DFT results

WC gives Ta$_2$RuCo in P4/mmm, no. 123 (pressure: 12 GPa) an electronic DOS in a window of about ±0.4 eV centered on the Fermi energy of 0.909 states/eV per atom and a largest atomic spin magnetic moment of 1.083 Bohr magnetons. PBEsol predicts that Ti$_2$Ag in I4/mmm, no. 139 (uniaxial strain ∥ [001]: -1.5%) has a calculated electronic band gap of 0.0 eV. r2SCAN+SOC gives Pd$_4$Ag$_2$ZnGa in P4/mmm, no. 123 an electronic DOS in a window of about ±0.2 eV centered on the Fermi energy of 0.268 states/eV per atom. PET-OMat-S (machine-learned potential) gives NiRu$_4$ in I4/mmm, no. 139 a lowest zone-center optical phonon frequency (negative if imaginary) of 101.8 cm^-1. r2SCAN predicts that Sc$_{10}$Sb$_3$As$_5$Te$_2$ in Amm2, no. 38 has a V/N of 23 Å³/atom. mBEEF predicts that Co$_3$Ni$_4$ in C2/m, no. 12 (remark: doubtful: it includes the strain energy of another functional's geometry) has a formation energy of 0.0 eV per atom. vdW-DF-C09 predicts that Na2SiMoN4 in I-4 (+4.5% biaxial strain in the (001) plane, other dimensions held) (remark: doubtful) has a directional harmonic mean hole mass ⟨1/m$_h$*⟩⁻¹ of 1.875 mₑ. r2SCAN gives Ag3NO3Se in R3c a bulk modulus B of 55 GPa. r2SCAN+rVV10 gives CrSb2Se6 in R3 a formation energy of -0.3 eV per atom. PET-OMat-S (machine-learned potential) gives Ni$_2$TlSe$_2$ in I4/mmm, no. 139 (remark: doubtful: it relaxed to a cell whose proportions differ from the given one's by over 8%) a formation energy of -0.3 eV per atom. PET-OMat-S (machine-learned potential) predicts that Cu$_5$In$_2$Sn$_2$ in P-3m1, no. 164 (pressure: 0.5 GPa) has a V/N of 19 Å³/atom. HSE03 predicts that cadmium manganite (CdMn$_2$O$_4$) in Imma, no. 74 has a conduction-band effective mass of 0.59 mₑ. r2SCAN+rVV10 gives C4Br2F6Te in C2/c a directional harmonic mean hole mass ⟨1/m$_h$*⟩⁻¹ of 2.248 mₑ. LDA gives W$_2$VSnSe$_8$ in P3m1, no. 156 (remark: doubtful: it includes the strain energy of another functional's geometry) a formation energy of -0.3 eV per atom. SCAN gives CdCuZn$_2$O$_4$ in P2/m, no. 10 an electronic DOS in a window of about ±0.2 eV centered on the Fermi energy of 0.405 states/eV per atom. HSE06 predicts that Cs$_2$Cu$_2$ZrTe$_4$ in C222, no. 21 has an a-axis lattice constant of 6.335 Å, a length of lattice vector b of 15.52 Å, a unit-cell parameter c of 6.339 Å, a ρ$_{calc}$ of 5.299 g/cm³, a mean distance to the closest neighbouring atom of 2.975 Å and a shortest Zr–X distance (X in the first shell) of 2.724 Å.